{"compound": "baddeleyite-type hafnia", "system": "La substituting for Hf (La_Hf), overall spin moment 1 μB when the defect charge is 0, 0 μB when it is -1", "method": "r2SCAN meta-GGA", "remark": "such energies were too low in their lab check", "vertical PL energy, conduction band electron captured by the defect at q = 0 [eV]": 3.23}